* Cu(100)/tetragonal HfO2(001): r2SCAN+rVV10 shortest distance across the interface 1.98 Å, dipole-induced potential shift at the interface 0.287 eV
* Al(100)/BaMg2P2(10-11), fit 3: r2SCAN+rVV10 shortest distance across the interface 2.40 Å, dipole-induced potential shift at the interface 1.68 eV
* Cmcm HfGe2(001) on P63/mmc BaAgP(10-12): r2SCAN+rVV10 shortest distance across the interface 2.40 Å, dipole-induced potential shift at the interface 1.31 eV
* Zn(0001)/Na2Te(111): r2SCAN+rVV10 shortest distance across the interface 3.01 Å, dipole-induced potential shift at the interface 1.63 eV
* Pm-3m YbIn(100) on Pnma Sr3GeO(010): r2SCAN+rVV10 shortest distance across the interface 2.10 Å, dipole-induced potential shift at the interface 1.79 eV
* R-3m Sb(0001) on P-3m1 HfS2(0001): r2SCAN+rVV10 shortest distance across the interface 3.45 Å, dipole-induced potential shift at the interface -1.18 eV
* ScPt(110)/CoAl2O4(110): r2SCAN+rVV10 shortest distance across the interface 1.98 Å, dipole-induced potential shift at the interface -1.11 eV
* AcH2(111)/Co2MnAl(111): r2SCAN+rVV10 shortest distance across the interface 1.83 Å
* Au(110)/RbAu(110): r2SCAN+rVV10 shortest distance across the interface 2.73 Å, dipole-induced potential shift at the interface 2.48 eV
* PdSi(101)/PbTe(100): r2SCAN+rVV10 shortest distance across the interface 2.75 Å, dipole-induced potential shift at the interface 0.670 eV
* Zn(0001)/HfPdSn(110): r2SCAN+rVV10 shortest distance across the interface 2.58 Å, dipole-induced potential shift at the interface -0.0237 eV
* tetragonal YSi2(001)/CdCN2(01-12): r2SCAN+rVV10 shortest distance across the interface 1.97 Å, dipole-induced potential shift at the interface 0.749 eV
* Fm-3m Ag(111) on P-3m1 CaCd2P2(0001): r2SCAN+rVV10 shortest distance across the interface 2.72 Å, dipole-induced potential shift at the interface 0.678 eV
* Pd(111)/CuSbS2(001): r2SCAN+rVV10 shortest distance across the interface 2.40 Å, dipole-induced potential shift at the interface 1.15 eV
* Ti5Si4(001)/Ca4As2O(001): r2SCAN+rVV10 shortest distance across the interface 2.54 Å, dipole-induced potential shift at the interface 0.793 eV
* Rh(110)/YTaO4(001), fit 2: r2SCAN+rVV10 shortest distance across the interface 2.00 Å, dipole-induced potential shift at the interface -0.318 eV